Computed values

HSE06 ΔSCF on r2SCAN+rVV10 geometries gives a C atom (in a molecule with no bond to the surface; bonded to 4 C) of intact adsorbed dicobalt hexacarbonyl tert-butylacetylene on NH2/NH-terminated β-Si3N4(0001) with 6.0 NH2 nm⁻² and 6.0 NH nm⁻² (coverage 0.67 per nm²) (remark: not checked against measurements) a core-level C 1s binding-energy shift (relative to C bonded to 4 C in gaseous CCTBA) of -0.89 eV.

RPBE ΔSCF on r2SCAN+rVV10 geometries predicts that a C atom (bonded to H and 2 C, and to Ti of the surface) of intact adsorbed (benzene)(1,3-cyclohexadiene)ruthenium on TiN(100) (clean surface) (coverage 0.86 per nm²) (remark: not checked against measurements; partly dissociated, with a bond stretched by over 18%) has a core-level C 1s binding-energy shift (relative to C bonded to H, 2 C and Ru in gaseous Ru(C6H6)(chd), a mean over 6 such atoms, after adding the adsorbate-free surface's work function) of -3.15 eV.

r2SCAN ΔSCF on r2SCAN+rVV10 geometries gives a C atom (in C5H2F6O2; bonded to H and 2 C) of reacted hexafluoroacetylacetone (enol) (inserted into a surface Si-Si bond) on F–Si(100)(2×1) with one Si–F bond per dimer atom (coverage 0.85 per nm²) (remark: not checked against measurements; other products may be lower) a C 1s binding energy shift vs. C bound to H and 2 C in gaseous hexafluoroacetylacetone of -1.42 eV, an initial-state part of the C 1s shift (relative to C bonded to H and 2 C in gaseous Hhfac) of 0.22 eV and a final-state (screening) part of the C 1s shift (relative to C bonded to H and 2 C in gaseous Hhfac) of -1.64 eV.

CCSD(T) with a fixed core hole on r2SCAN+rVV10 geometries gives a C atom (bonded to 3 H and C) of gaseous ethylamine (EtNH2) (isolated molecule) a C 1s binding energy shift relative to C bonded to 4 H in gas-phase CH4 of -0.25 eV.

HSE06 ΔSCF gives a C atom (bonded to 4 Si at 1.77 to 1.87 Å; 2.8 Å from the defect's centre; 1.6 Å into the 4H-SiC from the interface at the Si face (0001) of 4H-SiC) at interstitial H (charge +1; 1.1 Å into the amorphous SiO2 from the interface at the Si face (0001) of 4H-SiC) in a stack of SiO2 on the polar planes of SiC (4H polytype) (remark: atoms' shifts narrowly missed their lab check; one small model of the interface) a C 1s binding energy minus its average over interior sites of the 4H-SiC without the defect of 0.25 eV.

PBEsol ΔSCF on r2SCAN+rVV10 geometries predicts that a C atom (in a molecule with no bond to the surface; bonded to 3 F and C) of intact adsorbed CF3COOH on (101)-oriented α-cristobalite SiO2 with surface concentrations of 2.4 × 10¹⁴ OSi(CH3)3/cm² and 2.4 × 10¹⁴ OH/cm² (coverage 0.61 per nm²) (remark: not checked against measurements; one of several forms of this termination; at best metastable, as a reacted form is lower) has a C 1s core-level shift (CLS) from the line of C with bonds to 3 F and to C in gas-phase CF3COOH of -1.27 eV.

PBEsol ΔSCF on r2SCAN+rVV10 geometries gives a C atom (in C6H16HfN2; bonded to 2 H, N and C; one of 2 alike) of the adsorbed product of the step O-H* + O-Hf(NEtMe)3* → (O)2Hf(NEtMe)2* + HNEtMe (earlier: Hf(NEtMe)4 binds at O-H and loses NEtMe as HNEtMe) on amorphous HfO2 with 6.7 OH per nm² (coverage 0.84 per nm²) (remark: not checked against measurements; one small patch, and a learned potential made the glass; the product may have lower forms) a C 1s binding energy shift relative to C bonded to 2 H, N and C in gas-phase Hf(NEtMe)4 of -0.74 eV.

HSE06 ΔSCF on r2SCAN+rVV10 geometries predicts that a C atom (in C4H10AlO; bonded to H, O and 2 C) of the adsorbed product of the step Si-H* + AlMe2(OiPr) → Si-AlMe(OiPr)* + CH4 on Si0.5Ge0.5(100)-(2×1) slab whose dimer atoms each carry one H (coverage 0.82 per nm²) (remark: not checked against measurements; one random arrangement of the alloy; the product may have lower forms) has a C 1s core-level shift (CLS) referenced to the C atom with H, O and 2 C neighbors in gas-phase Al(CH3)2(OiPr) of -1.06 eV.

PBEsol ΔSCF on r2SCAN+rVV10 geometries gives a C atom (bonded to 2 H, O and C) of intact adsorbed EtOH on bare β-Ga2O3(010) (coverage 0.73 per nm²) (remark: not checked against measurements; the surface is metastable, as it has a lower form) a C 1s XPS binding-energy shift from gaseous ethanol C bonded to 2 H, O and C of 0.21 eV.

PBEsol ΔSCF on r2SCAN+rVV10 geometries gives a C atom (bonded to H and 2 C, and to 3 Mo of the surface) of intact adsorbed Ru(EtCp)2 on bare Mo(110) (coverage 0.89 per nm²) (remark: not checked against measurements; partly dissociated, with a bond stretched by over 18%) a ΔEB(C 1s) after adding the work function Φ of the adsorbate-free surface, relative to C bound to H, 2 C and Ru in gaseous (EtCp)2Ru (1.43, 1.43 and 2.18 Å from its non-H neighbors) of -0.61 eV.

r2SCAN ΔSCF on r2SCAN+rVV10 geometries gives a C atom (in C6H14NSi; bonded to 3 H and C; one of 4 alike) of reacted SiH3(NiPr2) (split into C6H14NSi (on Pt) and 3 × H (on Pt)) on pristine Pt(111) (coverage 0.94 per nm²) (remark: not checked against measurements; other products may be lower) a C 1s CLS (reference: C bonded to 3 H and C in SiH3(NiPr2) gas, adsorbate-free surface WF added) of -0.22 eV, an initial-state part of the C 1s XPS chemical shift relative to carbon with 3 H and one C as bonded neighbors in SiH3(NiPr2) vapor (work function of the surface before adsorption added) of 1.25 eV and a final-state term of the C 1s CLS (ref. C bound to 3 H and C in SiH3(NiPr2) gas, adsorbate-free surface WF added) of -1.47 eV.

RPBE ΔSCF on r2SCAN+rVV10 geometries predicts that a C atom (bonded to H, 2 C and Zr; one of 5 alike) of intact adsorbed ZrCp(NMe2)3 on clean (010)-oriented NiSi surface (Pnma convention, b shorter than a and c) (coverage 0.44 per nm²) (remark: not checked against measurements; the thin slab distorts; the surface is metastable, as it has a lower form; partly dissociated, with a bond stretched by over 18%; a charge-transfer final state, so the main line may lie higher) has a core-level C 1s binding-energy shift (relative to C bonded to H, 2 C and Zr in gaseous ZrCp(NMe2)3, after adding the adsorbate-free surface's work function) of -0.37 eV.

PBEsol ΔSCF on r2SCAN+rVV10 geometries gives a C atom (in C2H6In; bonded to 3 H and In; one of 2 alike) of the adsorbed product of the step O-H* + InMe3 → O-InMe2* + CH4 on hydroxylated rutile SnO2(110) (OH_t 4.7 nm⁻², OH_br 4.7 nm⁻²) (coverage 0.78 per nm²) (remark: not checked against measurements; the product may have lower forms) an EB(C 1s) − EB(C 1s, C bonded to 3 H and In in gas-phase InMe3) of -0.66 eV.

PBEsol ΔSCF on r2SCAN+rVV10 geometries gives a C atom (in C2H6N; bonded to 3 H and N; one of 2 alike) of the adsorbed product of the step Hf(NMe2)4 → Hf(NMe2)3* + NMe2* on pristine Ta(110) (coverage 0.81 per nm²) (remark: not checked against measurements; the product may have lower forms) a core-level C 1s binding-energy shift (relative to C bonded to 3 H and N in gaseous Hf(NMe2)4, a mean over 8 such atoms, after adding the adsorbate-free surface's work function) of -0.62 eV.

PBEsol ΔSCF on r2SCAN+rVV10 geometries gives a C atom (in C5HF6O2; bonded to H and 2 C, and to 2 Ta of the surface) of reacted hexafluoroacetylacetone (enol) (split into C5HF6O2 (on Ta) and H (on Ta)) on bare θ-TaN(0001), ending in Ta (coverage 1.12 per nm²) (remark: not checked against measurements; the surface is metastable, as it has a lower form; other products may be lower) a core-level C 1s binding-energy shift (relative to C bonded to H and 2 C in gaseous Hhfac, after adding the adsorbate-free surface's work function) of -1.82 eV.

RPBE ΔSCF on r2SCAN+rVV10 geometries gives a C atom (bonded to H and 2 C, and to Ru of the surface; one of 3 alike) of intact adsorbed Pt(MeCp)Me3 on RuAl(110) (clean surface) (coverage 1.00 per nm²) (remark: not checked against measurements; partly dissociated, with a bond stretched by over 18%; at best metastable, as a reacted form is lower) a core-level C 1s binding-energy shift (relative to C bonded to H, 2 C and Pt in gaseous Pt(MeCp)Me3, a mean over 3 such atoms, after adding the adsorbate-free surface's work function) of -1.62 eV.

r2SCAN ΔSCF on r2SCAN+rVV10 geometries gives a C atom (in C3H7Cl2Si; bonded to 3 H and C) of reacted Si(nPr)Cl3 (split into C3H7Cl2Si (on Cu and O) and Cl (on Cu)) on Cu2O(111) (clean surface) (coverage 0.81 per nm²) (remark: not checked against measurements; another termination may be more stable; the surface is metastable, as it has a lower form; includes a rearrangement of the slab; other products may be lower) a core-level C 1s binding-energy shift (relative to C bonded to 3 H and C in gaseous Si(nPr)Cl3) of -1.07 eV, an initial-state part of the C 1s shift (relative to C bonded to 3 H and C in gaseous Si(nPr)Cl3) of 0.82 eV and a final-state (screening) part of the C 1s shift (relative to C bonded to 3 H and C in gaseous Si(nPr)Cl3) of -1.89 eV.

HSE06 ΔSCF on r2SCAN+rVV10 geometries gives a C atom (in C4H12NSi; bonded to 3 H and C; one of 2 alike) of the adsorbed product of the step O-H* + SiH2(NEt2)2 → O-SiH2(NEt2)* + HNEt2 on chlorinated α-phase Al2O3(0001) bearing 5.1 terminal chlorine (Cl) and 5.1 bridging OH groups per nm² (coverage 0.73 per nm²) (remark: not checked against measurements; the product may have lower forms) a C 1s core-level shift (CLS) relative to C bonded to 3 H and C in gas-phase SiH2(NEt2)2 of 0.41 eV.

PBEsol ΔSCF on r2SCAN+rVV10 geometries gives a C atom (bonded to 2 H, O and C; one of 4 alike) of intact adsorbed Si(OEt)4 on clean C54 TiSi2(001) surface (coverage 0.64 per nm²) (remark: not checked against measurements; the thin slab distorts; the surface is metastable, as it has a lower form) a core-level C 1s binding-energy shift (relative to C bonded to 2 H, O and C in gaseous Si(OEt)4, after adding the adsorbate-free surface's work function) of -1.60 eV.

PBEsol ΔSCF on r2SCAN+rVV10 geometries gives a C atom (bonded to 3 H and N; C-N 1.49 Å; one of 2 alike) of intact adsorbed Hf(NMe2)4 on partially F-terminated AlN(0001) (three F to every four top Al atoms) (coverage 1.00 per nm²) (remark: not checked against measurements; the slab has an unscreened polarization field; partly dissociated, with a bond stretched by over 18%; a bond of the surface opens) a core-level C 1s binding-energy shift relative to C bonded to 3 H and N in gaseous Hf(NMe2)4, a mean over 8 such atoms of 0.48 eV.

PBEsol ΔSCF on r2SCAN+rVV10 geometries predicts that a C atom (bonded to 3 H and C; 4.0 Å above the adsorbate-free surface's top heavy atom) of intact adsorbed iPrOH on NiAl(110) (clean surface) (coverage 1.08 per nm²) (remark: not checked against measurements; the hole is probably overscreened in this small cell; a charge-transfer final state, so the main line may lie higher) has a core-level C 1s binding-energy shift (relative to C bonded to 3 H and C in gaseous iPrOH, a mean over 2 such atoms, after adding the adsorbate-free surface's work function) of 0.07 eV.

r2SCAN ΔSCF on r2SCAN+rVV10 geometries gives a C atom (in C9H21O6Ti; bonded to H, O and 2 C; one of 2 alike) of the adsorbed product of the step O-Ti(OiPr)3* + O3 → O-Ti(OiPr)2(OCMe2-OOOH)* (earlier: Ti(OiPr)4 binds at O-H and loses OiPr as iPrOH) on (001)-oriented anatase TiO2 after surface hydroxylation (4.7 × 10¹⁴ terminal OH groups/cm²) (coverage 0.78 per nm²) (remark: not checked against measurements; the real surface's full reconstruction is left out; the product may have lower forms) a core-level C 1s binding-energy shift (relative to C bonded to H, O and 2 C in gaseous Ti(OiPr)4) of -0.46 eV and an initial-state part of the C 1s shift (relative to C bonded to H, O and 2 C in gaseous Ti(OiPr)4) of 0.48 eV.

HSE06 ΔSCF on r2SCAN+rVV10 geometries gives a C atom (in a molecule with no bond to the surface; bonded to 3 C and Ru; one of 2 alike) of intact adsorbed Ru(EtCp)2 on MgO(100) (clean surface) (coverage 0.71 per nm²) (remark: not checked against measurements) a core-level C 1s binding-energy shift (relative to C bonded to 3 C and Ru in gaseous Ru(EtCp)2) of -0.67 eV.

RPBE ΔSCF on r2SCAN+rVV10 geometries predicts that a C atom (bonded to 3 C and Ru) of intact adsorbed Ru(EtCp)2 on pristine Rh(111) (coverage 1.01 per nm²) (remark: not checked against measurements; partly dissociated, with a bond stretched by over 18%; a charge-transfer final state, so the main line may lie higher) has a core-level C 1s binding-energy shift (relative to C bonded to 3 C and Ru in gaseous Ru(EtCp)2, after adding the adsorbate-free surface's work function) of -0.24 eV.

RPBE ΔSCF on r2SCAN+rVV10 geometries gives a C atom (bonded to H, O and 2 C; C-O 1.42 Å, C-C 1.52 Å) of intact adsorbed Hf(OiPr)4 on pristine Ru(0001) (coverage 0.63 per nm²) (remark: not checked against measurements; a charge-transfer final state, so the main line may lie higher) a core-level C 1s binding-energy shift (relative to C bonded to H, O and 2 C in gaseous Hf(OiPr)4, after adding the adsorbate-free surface's work function) of -0.42 eV.

r2SCAN ΔSCF on r2SCAN+rVV10 geometries predicts that a C atom (in C3NiO3; bonded to O and Ni, and to Ir of the surface; one of 2 alike) of the adsorbed product of the step Ni(CO)4 → Ni(CO)3* + CO* on pristine Ir(111) (coverage 0.98 per nm²) (remark: not checked against measurements; the product may have lower forms) has a C 1s CLS with the bare substrate's work function added, vs. gaseous Ni(CO)4 (C site bonded to O and Ni) of -2.62 eV, an initial-state part of the C 1s shift (relative to C bonded to O and Ni in gaseous Ni(CO)4, after adding the adsorbate-free surface's work function) of 0.59 eV and a final-state (screening) part of the C 1s shift (relative to C bonded to O and Ni in gaseous Ni(CO)4, after adding the adsorbate-free surface's work function) of -3.21 eV.

r2SCAN ΔSCF on r2SCAN+rVV10 geometries gives a C atom (in C6H18N3Si; bonded to 3 H and N; 3.3 Å above the adsorbate-free surface's top heavy atom) of reacted SiH(NMe2)3 (split into C6H18N3Si (on Pd) and H (on Pd)) on pristine Pd(111) (coverage 0.95 per nm²) (remark: not checked against measurements; other products may be lower) a chemical shift ΔEb of the C 1s core level, vacuum-referenced by adding the adsorbate-free surface's work function, relative to C bound to 3 H and N in an isolated HSi(NMe2)3 molecule of -0.61 eV, an initial-state part of the C 1s shift (relative to C bonded to 3 H and N in gaseous SiH(NMe2)3, after adding the adsorbate-free surface's work function) of 1.30 eV and a final-state (screening) part of the C 1s shift (relative to C bonded to 3 H and N in gaseous SiH(NMe2)3, after adding the adsorbate-free surface's work function) of -1.91 eV.

HSE06 ΔSCF on r2SCAN geometries gives platinum at a substitutional site in cubic diamond (carbon) (charge 0, atom: C with 3 C at 1.43 to 1.53 Å and 1 Pt at 1.84 Å, 1.8 Å from the defect) (remark: such values missed their lab check; the ground state's spin is unsure; one k-point can split like atoms by about 0.3 eV) an EB(C 1s) − EB(C 1s, perfect crystal) of -2.07 eV.

r2SCAN ΔSCF on r2SCAN+rVV10 geometries predicts that a C atom (bonded to H and 2 C; one of 3 alike) of intact adsorbed pyridine on bare CoSi2(111), ending in a Si-Co-Si trilayer (coverage 0.91 per nm²) (remark: not checked against measurements) has a core-level C 1s binding-energy shift (relative to C bonded to H and 2 C in gaseous pyridine, a mean over 3 such atoms, after adding the adsorbate-free surface's work function) of -0.50 eV, an initial-state part of the C 1s shift (relative to C bonded to H and 2 C in gaseous pyridine, a mean over 3 such atoms, after adding the adsorbate-free surface's work function) of 2.07 eV and a final-state (screening) part of the C 1s shift (relative to C bonded to H and 2 C in gaseous pyridine, a mean over 3 such atoms, after adding the adsorbate-free surface's work function) of -2.57 eV.

PBEsol ΔSCF on r2SCAN geometries gives Ge on Si's site next to Ti on Si's site in 4H-SiC (P63mc) (4H polytype, charge 0, on the Si site with 4 C at 1.89 to 1.90 Å and the Si site with 4 C at 1.88 to 1.89 Å, atom: C with 2 Si at 1.86 Å, 1 Ge at 1.95 Å and 1 Ti at 2.01 Å, 2.0 Å from the defect) (remark: such values missed their lab check) a C 1s BE shift referenced to the same crystallographic site in the pristine host of -0.34 eV and a ΔEB(C 1s) relative to the perfect-crystal C site average of -0.31 eV.

r2SCAN ΔSCF on r2SCAN+rVV10 geometries predicts that a C atom (in C4H10AlO; bonded to 3 H and Al) of the adsorbed product of the step O-H* + AlMe2(OiPr) → O-AlMe(OiPr)* + CH4 on hydroxylated w-ZnO(10-10), 3.0 OH_t + 3.0 OH_b + 3.0 H2O per nm² (coverage 0.75 per nm²) (remark: not checked against measurements; the product may have lower forms) has a chemical shift of the carbon 1s binding energy relative to carbon bound to 3 H and Al in dimethylaluminium isopropoxide vapour of -1.30 eV, an initial-state part of the C 1s shift (relative to C bonded to 3 H and Al in gaseous AlMe2(OiPr)) of -0.50 eV and a final-state (screening) component of the C 1s core-level shift relative to C bonded to 3 H and one Al neighbour in gaseous dimethylaluminium isopropoxide of -0.80 eV.

HSE06 ΔSCF on r2SCAN+rVV10 geometries predicts that a C atom (in C2H6In; bonded to 3 H and In; one of 2 alike) of reacted InMe3 (split into C2H6In (on Ge) and CH3 (on Ge)) on H–Ge(100)(2×1) with one Ge–H bond per dimer atom (coverage 0.78 per nm²) (remark: not checked against measurements; other products may be lower) has an EB(C 1s) − EB(C 1s, C bonded to 3 H and In in gas-phase InMe3) of -0.94 eV.